Calculated properties

Crystal, Symmetry, Case, Method, Remark, net magnetic moment μ [Bohr magnetons per atom]
CaMnIrGe2, I-4m2, "(100) surface, 4.0 Å film", PBEsol+SOC, -, 0.77
tetragonal Rb2OsCl4Br2, I4/mmm, -, DFT (LDA), -, 0.23
monoclinic VTeSe4, C2/m, -, DFT (LDA), -, 0.17
tetragonal Pu2Pt2In(100), P4/mbm, 3.8 Å slab, optB86b-vdW, not the ground state, 2.26
FeCo4Pt5, Pmmm, "(110) surface, 6.5 Å film", DFT-r2SCAN, -, 1.37
tetragonal DyAu2Al2, P4/nmm, -, BLYP+U+SOC, -, 1.01
TbSeO3Cl, Pnma, -, EV93, -, 1.00
tetragonal MnAu4Ag(101), P4/mmm, 9.4 Å slab, DFT-HSE06, not the ground state, 0.78
NbRh, -, "film, in (001) orientation,, ca. 11 Å thick, outermost niobium exchanged for vanadium", HISS, -, 0.44
Co4NiAg3, Cmmm, -, DFT-HSE06, -, 1.13
PuTe2, P4/nmm, "(001) surface, 8.7 Å film", BEEF-vdW, -, 1.70
orthorhombic Co2Cu5(100), Immm, 4.9 Å slab, DFT-r2SCAN, -, 0.56
CaV2O5, Cmcm, -, DFT-PBEsol, -, 0.25
Mn3Cu4Ge2, -, "film, in (10-10) orientation,, thickness ≈ 12 Å, indices referred to the ordered cell, Au substituted for the outermost Cu", DFT-HSE06, -, 1.30
cubic MnRu2Sb, Fm-3m, -, SCAN, -, 1.01
rhombohedral MgLa2FeS6, R-3, -, DFT-PBEsol, -, 0.18